{"compound": "Au2CuSn3", "space_group": "P21/m", "method": "PBEsol", "length of lattice vector a [Å]": 4.221, "cell parameter along the b axis [Å]": 5.420, "lattice constant c [Å]": 11.33}
{"compound": "A15-type V₃Ge", "system": "Mn replacing Ge, substituted fraction x = 1/8", "method": "r²SCAN", "length of lattice vector a [Å]": 4.722, "average of the 12 shortest interatomic distances from the doping site [Å]": 2.602, "relative change in volume per atom [%]": -0.911}
{"compound": "BaAgBiTe₃", "space_group": "#11", "method": "HSE06", "length of lattice vector a [Å]": 9.365, "cell parameter along the b axis [Å]": 4.565, "lattice constant c [Å]": 10.05, "β (conventional cell) [°]": 103.7}
{"compound": "monoclinic LaTaO₄", "system": "Eu replacing La, substituted fraction x = 1/4", "method": "PBEsol", "length of lattice vector a [Å]": 7.616, "cell parameter along the b axis [Å]": 5.484, "lattice constant c [Å]": 7.745, "average of the 8 shortest interatomic distances from the doping site [Å]": 2.464, "relative change in volume per atom [%]": -1.309}
{"compound": "Sc₈Hf₂Zr", "space_group": "#2", "system": "Ti replacing Sc (next to 2 Hf, 9 Sc and 1 Zr), substituted fraction x = 1/24", "method": "r²SCAN", "length of lattice vector a [Å]": 4.542, "cell parameter along the b axis [Å]": 7.216, "lattice constant c [Å]": 8.596, "average of the 12 shortest interatomic distances from the doping site [Å]": 3.190, "relative change in volume per atom [%]": -1.044}
{"compound": "CoWP2", "space_group": "P63/mmc", "system": "Cu substituting for Co, 1 in 8", "method": "r²SCAN", "length of lattice vector a [Å]": 3.303, "lattice constant c [Å]": 11.18, "average of the 6 shortest interatomic distances from the doping site [Å]": 2.341, "relative change in volume per atom [%]": 1.040}
{"compound": "Sc₄AgCu", "space_group": "#123", "system": "Pt replacing Cu, substituted fraction x = 1/4", "method": "r²SCAN", "length of lattice vector a [Å]": 3.345, "lattice constant c [Å]": 11.06, "average of the 8 shortest interatomic distances from the doping site [Å]": 2.827, "relative change in volume per atom [%]": 0.108}
{"compound": "Y3GeTe2", "space_group": "P-3m1", "method": "r²SCAN", "length of lattice vector a [Å]": 4.281, "lattice constant c [Å]": 10.70, "ρ [g/cc]": 5.811, "mean nearest-neighbour distance [Å]": 2.984, "shortest interatomic contact [Å]": 2.890}
{"compound": "W₅Al₂C₃", "space_group": "#166", "system": "Re replacing W (site 3 of 3), substituted fraction x = 1/20", "method": "r²SCAN", "remark": "doubtful: the cells may differ in a second way, such as a distortion that only some of them made, so their differences needn't come from the stated change", "length of lattice vector a [Å]": 3.006, "lattice constant c [Å]": 48.64, "relative change in volume per atom [%]": -0.286}
{"compound": "GaP", "system": "Ta replacing Ga, substituted fraction x = 1/16", "method": "r²SCAN", "length of lattice vector a [Å]": 5.472, "average of the 4 shortest interatomic distances from the doping site [Å]": 2.428, "relative change in volume per atom [%]": 1.118}
{"compound": "tetragonal Cu₂CdGeSe₄", "system": "Hf replacing Cd, substituted fraction x = 1/4", "method": "r²SCAN", "length of lattice vector a [Å]": 5.794, "lattice constant c [Å]": 11.16, "average of the 4 shortest interatomic distances from the doping site [Å]": 2.532, "relative change in volume per atom [%]": 1.451}
{"compound": "La2PdCu3As4", "space_group": "P-4m2", "system": "Y substituting for La, 1 in 8", "method": "r²SCAN", "length of lattice vector a [Å]": 4.331, "lattice constant c [Å]": 9.893, "average of the 18 shortest interatomic distances from the doping site [Å]": 3.315, "relative change in volume per atom [%]": -0.739}
{"compound": "CaV₂O₆", "space_group": "#12", "system": "Ta replacing Ca, dopant: Ta, 16.7%", "method": "PBEsol", "length of lattice vector a [Å]": 10.30, "cell parameter along the b axis [Å]": 3.611, "lattice constant c [Å]": 7.036, "average of the 6 shortest interatomic distances from the doping site [Å]": 2.005, "relative change in volume per atom [%]": -3.695}
{"compound": "Ti₂VSi₂", "space_group": "#127", "system": "Ge replacing Si, substituted fraction x = 1/12", "method": "r²SCAN", "length of lattice vector a [Å]": 6.459, "lattice constant c [Å]": 3.483, "average of the 9 shortest interatomic distances from the doping site [Å]": 2.577, "relative change in volume per atom [%]": 0.479}
{"compound": "ordered Sn₀.₅Ge₀.₂₅Si₀.₂₅O₂", "space_group": "#10", "method": "PBEsol", "length of lattice vector a [Å]": 4.543, "cell parameter along the b axis [Å]": 3.006, "lattice constant c [Å]": 9.101}
{"compound": "GaAlBAs₃", "space_group": "#6", "system": "Se replacing As (site 6 of 6), substituted fraction x = 1/24", "method": "PBEsol", "length of lattice vector a [Å]": 6.659, "cell parameter along the b axis [Å]": 3.777, "lattice constant c [Å]": 9.298, "relative change in volume per atom [%]": 0.381}
{"compound": "MoCoP", "space_group": "Pnma", "method": "r²SCAN", "length of lattice vector a [Å]": 5.775, "cell parameter along the b axis [Å]": 3.716, "lattice constant c [Å]": 6.671, "ρ [g/cc]": 8.624, "mean nearest-neighbour distance [Å]": 2.238, "shortest interatomic contact [Å]": 2.181}
{"compound": "Mg₂AuAg", "space_group": "#225", "system": "Li replacing Mg, substituted fraction x = 1/16", "method": "r²SCAN", "length of lattice vector a [Å]": 6.543, "average of the 8 shortest interatomic distances from the doping site [Å]": 2.802, "relative change in volume per atom [%]": -0.778}
{"compound": "Sc₆Se₅S", "space_group": "#12", "method": "r²SCAN", "length of lattice vector a [Å]": 6.659, "cell parameter along the b axis [Å]": 11.54, "lattice constant c [Å]": 6.645}
{"compound": "HgGaAlS₃Se", "space_group": "#1", "system": "Sb replacing Hg, substituted fraction x = 1/5", "method": "r²SCAN", "length of lattice vector a [Å]": 5.691, "cell parameter along the b axis [Å]": 5.796, "lattice constant c [Å]": 6.472, "average of the 4 shortest interatomic distances from the doping site [Å]": 2.801, "relative change in volume per atom [%]": 2.217}
{"compound": "ordered In₀.₂₅Ga₀.₇₅As₀.₂₅Sb₀.₇₅", "space_group": "#6", "system": "P replacing Sb (site 2 of 3), substituted fraction x = 1/12", "method": "r²SCAN", "length of lattice vector a [Å]": 7.062, "cell parameter along the b axis [Å]": 4.286, "lattice constant c [Å]": 7.446, "average of the 4 shortest interatomic distances from the doping site [Å]": 2.461, "relative change in volume per atom [%]": -2.199}
{"compound": "Sc2TiSnN", "space_group": "P4/mmm", "system": "V substituting for Sc, 1 in 12", "method": "r²SCAN", "length of lattice vector a [Å]": 4.486, "lattice constant c [Å]": 4.120, "average of the 2 shortest interatomic distances from the doping site [Å]": 2.224, "relative change in volume per atom [%]": -0.304}
{"compound": "HfZrCTe", "space_group": "P-3m1", "method": "r²SCAN", "length of lattice vector a [Å]": 3.540, "lattice constant c [Å]": 13.19}
{"compound": "Be2Sn2PAs3", "space_group": "C2", "method": "r²SCAN", "length of lattice vector a [Å]": 12.47, "cell parameter along the b axis [Å]": 5.563, "lattice constant c [Å]": 5.560}
{"compound": "WMn2", "space_group": "P63/mmc", "system": "Co substituting for Mn (site 1 of 2), 4.17% Co", "method": "r²SCAN", "length of lattice vector a [Å]": 4.663, "lattice constant c [Å]": 7.715, "average of the 6 shortest interatomic distances from the doping site [Å]": 2.383, "relative change in volume per atom [%]": -0.192}
{"compound": "TaWSSe₃", "space_group": "#8", "method": "rVV10", "length of lattice vector a [Å]": 26.49, "cell parameter along the b axis [Å]": 3.390, "lattice constant c [Å]": 5.879}
{"compound": "Cr3Si-type Mo₃Al", "system": "Sn replacing Al, substituted fraction x = 1/8", "method": "r²SCAN", "length of lattice vector a [Å]": 4.966, "average of the 12 shortest interatomic distances from the doping site [Å]": 2.825, "relative change in volume per atom [%]": 1.245}
{"compound": "Au₂CuIn₂Sn", "space_group": "#115", "system": "Pb replacing In (4-fold site), substituted fraction x = 1/8", "method": "r²SCAN", "length of lattice vector a [Å]": 4.546, "lattice constant c [Å]": 6.489, "average of the 4 shortest interatomic distances from the doping site [Å]": 2.809, "relative change in volume per atom [%]": 1.448}
{"compound": "Hf2TiInC", "space_group": "P2/m", "method": "r²SCAN", "length of lattice vector a [Å]": 4.245, "cell parameter along the b axis [Å]": 4.503, "lattice constant c [Å]": 4.504}
{"compound": "Ti3Co5", "space_group": "Pbam", "method": "r²SCAN", "length of lattice vector a [Å]": 4.972, "cell parameter along the b axis [Å]": 9.740, "lattice constant c [Å]": 4.112}
{"compound": "LiCdPSe₄", "space_group": "#82", "method": "r²SCAN", "length of lattice vector a [Å]": 6.272, "lattice constant c [Å]": 9.686}
{"compound": "ordered Ga₀.₅Al₀.₅Sb", "space_group": "#29", "system": "Si replacing Ga, substituted fraction x = 1/8", "method": "r²SCAN", "length of lattice vector a [Å]": 7.534, "cell parameter along the b axis [Å]": 7.545, "lattice constant c [Å]": 7.538, "average of the 4 shortest interatomic distances from the doping site [Å]": 2.681, "relative change in volume per atom [%]": 0.097}